Compound & Symmetry & Case & Functional & Cell volume per atom [Å³ per atom] \\
\hline
defect chalcopyrite In₂CdSe₄ & I4̄, no. 82 & +3.6% equibiaxial strain in (100) & PET-OMAD-S (machine-learned potential) & 29.0 \\